Simulation summary

r2SCAN run on RhSbS (Pca2_1), T/K = 600 finished: κ_lat (a axis) = 8.8 W/(m K), lattice contribution to the b-axis thermal conductivity = 8.1 W/(m K), lattice thermal conductivity along [001] = 9.8 W/(m K)
r2SCAN run on rock-salt TiC (Fm-3m), at 300 K finished: third- to second-order force ratio F_3/F_2 in percent at classical thermal displacements = 9, four-phonon percentage of the total scattering rate of heat-carrying phonons = 2, percentage of κ_lat carried by phonon coherences = 0.00
r2SCAN with spin–orbit coupling run on BiTaF8 (P21/m), electrons finished: largest ratio of power factor to scattering time at 300 K = 8.5 ×10¹⁰ W/(m K² s), largest ratio of power factor to scattering time at 600 K = 12 ×10¹⁰ W/(m K² s), largest ratio of power factor to scattering time at 900 K = 12 ×10¹⁰ W/(m K² s)
r2SCAN run on wolframite-type NiMoO4 (P2/c), O 1s core level, reference: IrO2, in space group 136 finished: binding energy relative to the valence band maximum = 528.59 eV, ΔBE = -1.41 eV, initial-state component of the XPS chemical shift = -2.26 eV, final-state contribution to the core-level shift = 0.85 eV
r2SCAN+rVV10 run on BaMg2Sb2 (P-3m1), at 300 K finished: third- to second-order force ratio F_3/F_2 in percent at classical thermal displacements = 20, four-phonon percentage of the total scattering rate of heat-carrying phonons = 12, percentage of κ_lat carried by phonon coherences = 1
r2SCAN run on Mg2OS (Pmmn), T/K = 300 finished: third- to second-order force ratio F_3/F_2 in percent at classical thermal displacements = 14, four-phonon percentage of the total scattering rate of heat-carrying phonons = 13, percentage of κ_lat carried by phonon coherences = 5
r2SCAN run on Y7ScO12 (C2/c) finished: per-axis rms displacement of Y atoms from equilibrium at 0 K = 0.034 Å, per-axis rms displacement of Sc atoms from equilibrium at 0 K = 0.041 Å, per-axis rms displacement of O atoms from equilibrium at 0 K = 0.054 Å
r2SCAN run on Hf2AlN MAX phase finished: average vibrational frequency of the hafnium atoms = 145 cm⁻¹, average vibrational frequency of the aluminum atoms = 236 cm⁻¹, average vibrational frequency of the nitrogen atoms = 511 cm⁻¹
r2SCAN run on ordered Sr0.5Ca0.5HfO3 (Pmc2_1) finished: refractive index n_a (E ∥ a) = 2.015, refractive index n_b (E ∥ b) = 2.025, index of refraction for c-polarized light = 2.023
r2SCAN with spin–orbit coupling run on Ba2YO3F (P4/nmm), electrons in the conduction band finished: absolute Seebeck coefficient S(T = 600 K) at doping level N = 1e+18 cm⁻³ = -547 μV K⁻¹, absolute Seebeck coefficient S(T = 600 K) at doping level N = 1e+19 cm⁻³ = -350 μV K⁻¹, absolute Seebeck coefficient S(T = 600 K) at doping level N = 1e+20 cm⁻³ = -157 μV K⁻¹
r2SCAN run on YInO3 (P6_3cm) finished: root mean square atomic displacement (Y, ∥ c, 298 K) = 0.068 Å, rms displacement of Y perpendicular to c at 298 K = 0.063 Å, root mean square atomic displacement (In, ∥ c, 298 K) = 0.059 Å, rms displacement of In perpendicular to c at 298 K = 0.068 Å, root mean square atomic displacement (O, ∥ c, 298 K) = 0.075 Å, rms displacement of O perpendicular to c at 298 K = 0.078 Å
r2SCAN+rVV10 run on K2CuAs (Cmcm) finished: average vibrational frequency of the potassium atoms = 109 cm⁻¹, average vibrational frequency of the copper atoms = 124 cm⁻¹, average vibrational frequency of the arsenic atoms = 138 cm⁻¹